Simulation summary

Within r2SCAN+rVV10, the reaction Cl* + H* → HCl(g) (recombinative desorption) at neighbouring atoms of two dimers in one row (Si-Cl and Si-H) on H-terminated Si(001)-(2×1) apart from the reaction site, with one Sb atom in the nearest equivalent top-layer site not bonded to the reaction site (no H on Sb, 2.36 nm² surface cell) is found to have a d(Cl–H) at the TS (bond formed) of 1.34 Å, a transition-state interatomic distance of the Si–H bond broken in the reaction of 2.22 Å, a transition-state interatomic distance of the Si–Cl bond broken in the reaction of 3.38 Å and a lower bound on ν_imag at the transition state of 124 cm⁻¹. beta-SrSi2 (I41/amd) (r2SCAN structure) was studied in LAK, where its product of bulk resistivity and electron mean free path for current along a, with constant mean free path equals 21.0 ×10⁻¹⁶ Ω m², its product of bulk resistivity and electron mean free path for current along c, with constant mean free path equals 38.9 ×10⁻¹⁶ Ω m² and its product of bulk resistivity and electron mean free path ρ0λ (constant λ, conductivity averaged over directions) equals 24.8 ×10⁻¹⁶ Ω m². Within RPBE//rev-vdW-DF2, splitting of RhCl(CO)2* into RhCl(CO)* and CO* on the (111) face of rhodium with preadsorbed chlorine at 6.0 × 10¹⁴ cm⁻² (slab area 1.01 × 10⁻¹⁴ cm² per cell) (remark: an adsorbed state may be short-lived) is found to have an activation barrier relative to the adsorbed reactant of 0.54 eV. The recoil ejection of SiCl from the surface of (100) silicon substrate, originally bare with buckled dimers in a p(2×2) pattern, that has taken up 3.4 × 10¹⁴ Cl atoms cm⁻² (single 9.252 eV recoil event, entire SiCl fragment knocked perpendicularly away from the surface, initially held by 3 Si–Si bonds with its Si atom 1.94 Å lower than the highest atom, lateral cell area 1.18 nm², 0 K) was studied in r2SCAN molecular dynamics, where its maximum atomic displacement in the slab as the SiCl clears the surface equals 1.08 Å. Within HSE06 on r2SCAN geometries, an O atom (bonded to 1 In, 1 Ga and 2 Zn; to 1 In, 1 Ga and 1 Zn without the defect; 3.08 Å from the defect) at an O vacancy holding two H (charge 0; as two H on metals; the missing O was bonded to 1 Ga and 2 Zn; nearest metals Zn at 1.5 Å, Zn at 2.7 Å, Zn at 2.8 Å, Zn at 3.5 Å and Ga at 3.5 Å) in amorphous InGaZnO4 (remark: such values missed their lab check; a learned potential made the glass; the structure isn't a minimum in HSE06; includes a lasting rearrangement of the glass; the sign means little, as η is near 1) is found to have a C_Q(¹⁷O) of 3.13 MHz. A pair made of a substitutional Be impurity at the Ga site and a substitutional S impurity at the O site in β-Ga2O3 (charge +3, at a 6-fold site of Ga and a 4-fold site of O, C1 but nearly Cs symmetry, local vibrational mode: the 3rd highest of 3) was studied in HSE06 at r2SCAN's lattice (remark: its lab check passed, but had no case like this; the structure may be metastable in r2SCAN; may lie within the host's longitudinal optical band), where its vibrational frequency in the harmonic approximation equals 862 cm⁻¹. A pair made of a substitutional As impurity at the Si site and interstitial H in quartz (O2Si) (P3_221) (net spin moment: 0 μB for charge 0, 1 μB for charge -1) was studied in HSE (remark: it has rearranged away from the named sites; one charge is never the lowest (negative U); such values missed their lab check), where its Franck–Condon relaxation energy in charge state 0 after a vertical transition from charge state -1 equals 2.79 eV. the dissociative attachment process e + WCl5 → Cl + WCl4⁻ in the gas phase was studied in ωB97M-V//ωB97X-D3(BJ) (remark: not checked against measurements), where its minimum energy thermochemically required for the reaction at 0 K equals 0.35 eV. Within r²SCAN, a substitutional Mo impurity at the Hf site in monoclinic HfO2 (q = +2) is found to have an avg. Bader charge (2 Hf sites, 3.4 Å from defect center) of 2.66 e, an avg. Bader charge (3 Hf sites, 3.5 Å from defect center) of 2.65 e, a q_Bader(Hf) for one atom 3.6 Å from the defect center of 2.66 e, a q_Bader(O) for one atom 3.6 Å from the defect center of -1.28 e, a q_Bader(Hf) for one atom 4.0 Å from the defect center of 2.67 e and a q_Bader(O) for one atom 4.4 Å from the defect center of -1.35 e. The reaction MoO2Cl2 → MoO2Cl2* (between the inhibitors) at a full inhibitor layer of butanal (bound by butanal → C4H7O* + ½ H2; 5.9 per nm²) on bare Mo(110) surface (1.54 nm² of surface per supercell) was studied in optB88-vdW//r2SCAN+rVV10 (remark: not checked against measurements; other bonds change too), where its E(adsorbed products) − E(separated reactants) equals -1.24 eV. Within scalar-relativistic r2SCAN, the Ca–Ni pair (neutral atoms, isolated) (lowest state found, φ defined by V(r) = (Z_1Z_2e²/4πε_0r)φ(r)) (remark: not checked against measurements) is found to have a Coulomb screening factor for atoms 0.5 Å apart of 0.0649, a Coulomb screening factor for atoms 0.6 Å apart of 0.0405, a Coulomb screening factor for atoms 0.7 Å apart of 0.0255, a Coulomb screening factor for atoms 0.8 Å apart of 0.0167, a Coulomb screening factor for atoms 0.9 Å apart of 0.0112 and a Coulomb screening factor for atoms 1 Å apart of 0.00757. gaseous CoF(CO)2 (name: dicarbonylfluorocobalt) was studied in ωB97M-V//ωB97X-D3(BJ) (remark: spin-contaminated), where its Co 3d character of the excess-electron orbital in the relaxed anion equals 87 %, its Co 4s character of the excess-electron orbital in the relaxed anion equals 11 % and its root-mean-square radius of the excess electron's orbital at the optimized anion geometry equals 1.0 Å. Within HSE, Al_Se defect in a free-standing 2H-WSe2 monolayer (remark: such values missed their lab check) is found to have a (0/-) acceptor level above the valence band of 1.07 eV, a (0/-) acceptor level below the conduction band of 1.01 eV, a (0/-1) charge transition level relative to the vacuum level of -4.41 eV, a (-/2-) double acceptor level above the valence band of 2.53 eV, a (-/2-) double acceptor level below the conduction band of -0.45 eV and a (-1/-2) charge transition level relative to the vacuum level of -2.95 eV. Within HISS, an N vacancy with added 2 H near the interface of SiO2 on GaN(1-100) (0.5 Å into the GaN from interface 1) (remark: one site in one model; shallow levels aren't counted; the passivant doesn't stay bonded at the defect; the defect moves or rebonds away from this site; includes a wider rearrangement of the stack) is found to have a stable charge state at the VBM of GaN of 3 e and a thermodynamically stable charge state at EF = E_CBM in GaN of -1 e. the aqueous cleavage of the Ge-Si bond of Ge(SiH3)(OH)2-SiH3 (a cluster model of SiGe) by HO2⁻ (keeping its O-O bond) (3 further explicit waters, etchant at 1 mol/L, associative path) was studied in ωB97M-V/SMD//B3LYP-D4 (remark: this method missed its lab check; ωB97M-V's barriers for Ge and SiGe are far above those from measured etch rates), where its free energy of activation ΔG_act (25 °C, max. rise from reactants or any prior minimum) equals 88.5 kJ mol⁻¹, its log₁₀(k_TST/s⁻¹) per bond (25 °C, [etchant] = 1 M) equals -2.7 and its log k2 (Eyring, per bond, k2 in M⁻¹ s⁻¹, 25 °C, infinite dilution) equals -2.7. interstitial H in amorphous In-Zn oxide (In:Zn = 1:1) (mean over samples) was studied in HSE (remark: a learned potential made the glass; the activation energy is too high, to judge by measurements), where its long-range migration enthalpy Em from the ground-state site, q = +1 equals 1.25 eV. SiGe (F-43m) at a substitutional Al doping level of 7.3×10²⁰ cm⁻³ (Si-site dopant fraction x = 3.12%) (periodically doped ordered alloy, neutral impurities, r2SCAN cell parameters from before doping, excluding SOC) was studied in LAK on r2SCAN geometries (remark: not checked against measurements), where its rigid-band EV − EF of the undoped host at the same hole density equals 0.289 eV and its N(EF) of the undoped host with rigid bands at the same hole concentration equals 4.1e+21 per eV per cm³. the step in which adsorbed WOF4 and adsorbed Si react to give adsorbed WOF3 and adsorbed SiF on W(110) was studied in rev-vdW-DF2, where its W-F bond length in the transition state (breaking bond) equals 1.99 Å, its F-Si bond length in the transition state (forming bond) equals 2.22 Å, its magnitude of the imaginary frequency at the transition state in the rigid-slab approximation equals 124 cm⁻¹, its Q_ads^TS (Bader, net) equals -1.79 e and its ΔE_ZPE‡ for the forward reaction equals -0.02 eV. Within r²SCAN, a substitutional P impurity at the N site in β-N4Si3 (N site with Si coordination number 3 and average bond distance 1.73 Å, supercell moment 1 μB for charge +1, 0 μB for charge 0, metastable atomic arrangement for charge 0) (remark: one charge is never the lowest (negative U); such energies were too low in their lab check) is found to have an Eem for electron capture at q = +1 (vertical, if radiative) of 2.76 eV, an optical ionization energy (vertical) for electron detrapping from charge 0 of 4.24 eV, a vertical photoluminescence energy for hole capture at charge 0 of 0.75 eV and a vertical excitation energy from the VBM to the defect level, initial charge state +1 of 2.23 eV. the gas-phase ion-pair formation e⁻ + MoCpCl(CO)3 → MoCl(CO)3⁻ + Cp⁺ + e⁻ was studied in r2SCAN-D4//ωB97X-D3(BJ) (remark: not checked against measurements), where its minimum energy thermochemically required for the reaction at 0 K equals 7.80 eV. Interstitial C in rhombohedral Bi2Te3 (R-3m) was studied in r2SCAN+rVV10 with HSE06 band edges (remark: a lower state may be missing; spin-orbit coupling matters here, and is left out; this method missed its lab check), where its (2+/2-) transition level above the valence band equals 0.37 eV and its (2+/2-) transition level below the conduction band equals 0.48 eV. Within r²SCAN, β-AsPd2 is found to have a lattice parameter a of 6.662 Å and a lattice constant c of 3.661 Å. Experiment gives it a = 6.62, c = 3.6 Å (β, Fe2P type (C22)). the C–As pair (neutral atoms, isolated) (most stable electronic state found within the spin-unrestricted approach) was studied in scalar-relativistic r2SCAN, where its mean-square total spin ⟨S²⟩ at a distance of 0.125 Å equals 0.75, its mean-square total spin ⟨S²⟩ at a distance of 0.15 Å equals 0.75, its mean-square total spin ⟨S²⟩ at a distance of 0.2 Å equals 0.75, its mean-square total spin ⟨S²⟩ at a distance of 0.25 Å equals 0.76, its mean-square total spin ⟨S²⟩ at a distance of 0.3 Å equals 0.76 and its mean-square total spin ⟨S²⟩ at a distance of 0.35 Å equals 0.75. Within DD-PBE0 on HSE06 geometries, a substitutional C impurity at the O site in monoclinic O2Zr (P2_1/c) (charge +2, spin 1, on the O site with 3 Zr at a mean 2.09 Å, about C1 symmetry, nucleus: Zr with 6 O at 2.03 to 2.32 Å and 1 C at 2.44 Å, 2.44 Å from the atom with the most spin) (remark: this charge is never the stable one; the ground state is unsure; the isotropic part is numerically unsure by about 3 MHz; the isotropic part lacks core polarization) is found to have an isotropic hyperfine parameter a for zirconium-91 of -25.9 MHz.